First-principles data

r2SCAN on HSE06 geometries run on gallium nitride, Ca incorporated on the Ga sublattice paired with Sn incorporated on the Ga sublattice (Ca_{Ga}–Sn_{Ga}), charge +1, spin 1/2, about C1 symmetry, nucleus: Ga with 4 N at 1.92 to 1.99 Å, 1.99 Å from the atom with the most spin finished: nuclear quadrupole coupling constant (NQCC) of gallium-69 = 22.9 MHz, N↑ − N↓ in the atom's Voronoi cell = -0.006 electrons